Compound; System; Functional; Remark; Result
germanium; complex formed by a substitutional As atom and O at an interstitial site, defect charge +1, lattice constants taken from experiment; r2SCAN; "such values missed their lab check; one k-point can split like atoms by about 0.3 eV"; "initial-state Ge 2p BE shift vs. pristine bulk (one atom, 1.6 Å from defect center) 0.38 eV; initial-state Ge 2p BE shift vs. pristine bulk (one atom, 2.7 Å from defect center) 0.63 eV; initial-state Ge 2p BE shift vs. pristine bulk (one atom, 2.9 Å from defect center) 0.61 eV; initial-state Ge 2p BE shift vs. pristine bulk (one atom, 3.2 Å from defect center) -0.01 eV; initial-state Ge 2p BE shift vs. pristine bulk (one atom, 3.5 Å from defect center) 0.14 eV; germanium 2p initial-state core-level shift (CLS) in binding energy with respect to the pristine crystal, for the one atom with the lower value among 2 inequivalent types 3.6 Å from the center of the defect 0.20 eV"
zinc blende SiGe; complex formed by H at an interstitial site and O at an interstitial site, ordered alloy, q = +1; r2SCAN; "such values missed their lab check; one k-point can split like atoms by about 0.3 eV"; initial-state Ge 2p core-level binding energy shift relative to the pristine crystal for an atom 3.8 Å from the defect center (higher value of 2 inequivalent site types at that distance) 0.32 eV